DFT results

DFT-HSE06 run on CsKGeSe₂S in No. 12 finished: calculated band gap E_g = 2.81 eV
DFT-r2SCAN run on Ti₂VGe₂ in No. 127 finished: calculated band gap E_g = 0.00 eV
DFT-HSE06 run on HgZnNi₂F₈ in No. 65 finished: calculated band gap E_g = 4.24 eV
DFT-HSE06 run on KLiSO₄ in No. 159 finished: calculated band gap E_g = 7.27 eV